Simulation summary

When CaRbSbBr6 (#149) is calculated with GW (G0W0 from r2SCAN), the computed band-gap energy is 5.02 eV. We ran r2SCAN+SOC on VMoO2 (R-3m) and found that its computed band-gap energy is 0.00 eV. We ran RS-DDH on CClN (#107) (pressure: 3 GPa) and found that its computed band-gap energy is 8.16 eV. When Sn2ZrHf2Se10 (#164) is calculated with HSE06+D3, the computed band-gap energy is 1.10 eV. We ran HISS on InZr2N MAX phase (+1.6% equibiaxial strain in (0001)) and found that its computed band-gap energy is 0.00 eV. We ran r2SCAN+rVV10 on CuCoP (#216) and found that its computed band-gap energy is 0.00 eV. When FePS4 (#12) is calculated with rev-vdW-DF2, the computed band-gap energy is 0.00 eV. When Cs2K3AuO2Te (P-4m2) is calculated with HISS, the computed band-gap energy is 2.88 eV. We ran rev-vdW-DF2 on C26H10N4S4 (#2) and found that its computed band-gap energy is 0.45 eV. Experiment gives unstrained PbO2 (β, P42/mnm) an optical gap of 1.7 eV. We ran r²SCAN on PbO2 (#62) (uniaxial strain ε = +2% along [010]) and found that its computed band-gap energy is 0.00 eV. We ran PBEsol+DMFT on Zr2TiHfO2 (#6) (Pm chemical order, 62% hetero-pairs) and found that its computed band-gap energy is 0.00 eV. We ran r²SCAN on vacancy-ordered double perovskite Rb2SeBr6 (#225) (uniaxial strain ε = +1.2% along [111]) and found that its computed band-gap energy is 1.96 eV. We ran HSE06 on Ca3SrSiGe (#26) and found that its computed band-gap energy is 0.82 eV. When ZnHg3STe3 (#160) is calculated with HSE06, the computed band-gap energy is 0.49 eV. We ran GAM on TiNi5Cu2 (I4/mmm) and found that its computed band-gap energy is 0.00 eV. When Pb2ZnRh4Fe (#123) is calculated with PBEsol, the computed band-gap energy is 0.00 eV. When PtSn2Se6 (#12) (-2% equibiaxial strain in (001)) is calculated with r2SCAN+rVV10, the computed band-gap energy is 0.72 eV. We ran PBEsol on Ni9GeSb2 (#123) (uniaxial strain ε = -3% along [001]) and found that its computed band-gap energy is 0.00 eV. We ran PBEsol on Sc2N (#186) and found that its computed band-gap energy is 0.00 eV. When Ag3Sn2 (C2/m) is calculated with HSE12s, the computed band-gap energy is 0.00 eV. When Pt4ScMgGe2 (#38) is calculated with r²SCAN, the computed band-gap energy is 0.00 eV. We ran M08-HX on NaBSe2 (#122) and found that its computed band-gap energy is 5.39 eV. When TiZrSe4 (#10) (biaxially strained by -3% in the (001) plane, cell otherwise fixed) is calculated with HSE06+D3(BJ), the computed band-gap energy is 0.00 eV. We ran HSE06 on PbSnCd2P3As (#1) (in the Cd2SnPbP3Sb lattice) and found that its computed band-gap energy is 0.15 eV. We ran HSE06 on Ga3In2As3Sb2 (#160) (uniaxial strain ε = -0.75% along [0001]) and found that its computed band-gap energy is 0.00 eV. We ran PBEsol+SOC on GaCrB2O6 (#148) (↑↑↓) and found that its computed band-gap energy is 2.12 eV. We ran r²SCAN on Bi2Te3O10 (#15) (-2.25% equibiaxial strain in (001)) and found that its computed band-gap energy is 2.96 eV. We ran GW (G0W0 from r2SCAN) on Mn2Cl2BrI (#160) (+1% strain along the [0001] axis, no transverse cell relaxation) and found that its computed band-gap energy is 3.93 eV. We ran LDA on C18H4I4N4S4 (#2) and found that its computed band-gap energy is 1.36 eV. We ran SCAN on Cs2Te3 (#36) (+2% strain along the [100] axis, no transverse cell relaxation) and found that its computed band-gap energy is 0.72 eV. We ran HSE06+D3(BJ) on TaZrHfTe6 (#8) and found that its computed band-gap energy is 0.00 eV. When Sn4Fe (#124) (biaxially strained by +1.5% in the (001) plane, cell otherwise fixed) is calculated with N12, the computed band-gap energy is 0.00 eV.